Calculated properties

- gas-phase reaction Zr(NMe2)3(dmp) → Zr(NMe2)3 + dmp, dmp: 3-dimethylaminopropyl: PBE0-D3(BJ) (remark: not checked against measurements) bond dissociation enthalpy at 298 K 324.4 kJ mol⁻¹, entropy of reaction, ΔS_rxn (T = 298 K, P = 1 bar) 228 J/(mol K)
- the gas-phase reaction PI2 → PI + I: r²SCAN-D4//PBE0-D3(BJ) bond dissociation enthalpy at 298 K 200.6 kJ mol⁻¹
- gas-phase reaction Ir(hfac)(chd) → Ir(hfac) + chd, chd: 1,3-cyclohexadiene, hfac: hexafluoroacetylacetonato: ωB97M-V//PBE0-D3(BJ) (remark: not checked against measurements) bond dissociation enthalpy at 298 K 409.1 kJ mol⁻¹, Δ_rG (298 K, 1 bar) 351 kJ mol⁻¹, Δ_rG (500 K, 1 bar) 308 kJ mol⁻¹, Δ_rG (700 K, 1 bar) 267 kJ mol⁻¹
- gas-phase reaction Cu(MeCp) → Cu + MeCp: PBE0-D3(BJ) (remark: not checked against measurements) bond dissociation enthalpy at 298 K 194.8 kJ mol⁻¹, entropy of reaction, ΔS_rxn (T = 298 K, P = 1 bar) 137 J/(mol K)
- gas-phase reaction SnCl4(OH2) → SnCl4 + H2O: r²SCAN-D4//PBE0-D3(BJ) (remark: not checked against measurements) bond dissociation enthalpy at 298 K 30.6 kJ mol⁻¹
- gas-phase reaction ZrCl3(OEt) → ZrCl3 + OEt: ωB97M(2)//PBE0-D3(BJ) (remark: not checked against measurements) bond dissociation enthalpy at 298 K 491.1 kJ mol⁻¹
- gas-phase reaction AlH2(OMe) → AlH(OMe) + H: r²SCAN-D4//PBE0-D3(BJ) (remark: not checked against measurements) bond dissociation enthalpy at 298 K 335.8 kJ mol⁻¹
- gas-phase reaction Zn(CH2tBu)Cl → ZnCl + CH2tBu: ωB97M(2)//PBE0-D3(BJ) (remark: the same calculation in ωB97M-V missed its lab check) bond dissociation enthalpy at 298 K 310.0 kJ mol⁻¹
- gas-phase reaction CrCl4 → CrCl3 + Cl: r²SCAN-D4//PBE0-D3(BJ) bond dissociation enthalpy at 298 K 292.1 kJ mol⁻¹
- gas-phase reaction ScCp2(NiPr2) → ScCp2 + NiPr2: CCSD(T)//PBE0-D3(BJ) (remark: not checked against measurements) bond dissociation enthalpy at 298 K 320.6 kJ mol⁻¹
- gas-phase reaction V(NtBu)(OH)3 → V(NtBu)(OH)2 + OH: CCSD(T)//PBE0-D3(BJ) (remark: not checked against measurements) bond dissociation enthalpy at 298 K 404.7 kJ mol⁻¹
- gas-phase reaction BH2(OEt) → BH2 + OEt: r²SCAN-D4//PBE0-D3(BJ) (remark: not checked against measurements) bond dissociation enthalpy at 298 K 554.3 kJ mol⁻¹
- gas-phase reaction Zr(tBu)(OMe)3 → Zr(OMe)3 + tBu: ωB97M-V//PBE0-D3(BJ) (remark: not checked against measurements) bond dissociation enthalpy at 298 K 251.4 kJ mol⁻¹, Δ_rG (298 K, 1 bar) 191 kJ mol⁻¹, Δ_rG (500 K, 1 bar) 147 kJ mol⁻¹, Δ_rG (700 K, 1 bar) 104 kJ mol⁻¹
- gas-phase reaction SnCl3(acac) → SnCl2(acac) + Cl, acac: acetylacetonato: ωB97M(2)//PBE0-D3(BJ) bond dissociation enthalpy at 298 K 348.0 kJ mol⁻¹
- the gas-phase reaction SnF(OH)3 → SnF(OH)2 + OH: ωB97M(2)//PBE0-D3(BJ) (remark: not checked against measurements) bond dissociation enthalpy at 298 K 371.3 kJ mol⁻¹
- gas-phase reaction BHBr2 → BBr2 + H: ωB97M-V//PBE0-D3(BJ) (remark: not checked against measurements) bond dissociation enthalpy at 298 K 439.0 kJ mol⁻¹, Δ_rG (298 K, 1 bar) 404 kJ mol⁻¹, Δ_rG (500 K, 1 bar) 380 kJ mol⁻¹, Δ_rG (700 K, 1 bar) 355 kJ mol⁻¹
- gas-phase reaction Co(nacnac)3 → Co(nacnac)2 + nacnac, nacnac: N,N'-dimethyl-2,4-pentanediiminato: ωB97M(2)//PBE0-D3(BJ) (remark: not checked against measurements; the functionals disagree widely; far from the other functionals) bond dissociation enthalpy at 298 K 230.4 kJ mol⁻¹
- gas-phase reaction ScCl2(NH2) → ScCl2 + NH2: r²SCAN-D4//PBE0-D3(BJ) (remark: not checked against measurements) bond dissociation enthalpy at 298 K 414.0 kJ mol⁻¹
- gas-phase reaction ZnCpCl → ZnCl + Cp: CCSD(T)//PBE0-D3(BJ) (remark: not checked against measurements) bond dissociation enthalpy at 298 K 320.2 kJ mol⁻¹
- gas-phase reaction BF3(CO) → BF3 + CO: r²SCAN-D4//PBE0-D3(BJ) (remark: this method missed its lab check; a ligand is only loosely held) bond dissociation enthalpy at 298 K 8.1 kJ mol⁻¹
- gas-phase reaction GeH2(PMe3) → GeH2 + PMe3: r²SCAN-D4//PBE0-D3(BJ) (remark: not checked against measurements) bond dissociation enthalpy at 298 K 164.6 kJ mol⁻¹
- the gas-phase reaction In(SiMe3)3 → In(SiMe3)2 + SiMe3: PBE0-D3(BJ) (remark: not checked against measurements) bond dissociation enthalpy at 298 K 242.2 kJ mol⁻¹, entropy of reaction, ΔS_rxn (T = 298 K, P = 1 bar) 182 J/(mol K)
- gas-phase reaction AlF3(OH2) → AlF3 + H2O: ωB97M(2)//PBE0-D3(BJ) (remark: this method missed its lab check) bond dissociation enthalpy at 298 K 121.2 kJ mol⁻¹
- gas-phase reaction IrI2 → IrI + I: PBE0-D3(BJ) (remark: not checked against measurements; spin-orbit coupling is treated only roughly) bond dissociation enthalpy at 298 K 286.8 kJ mol⁻¹, entropy of reaction, ΔS_rxn (T = 298 K, P = 1 bar) 131 J/(mol K)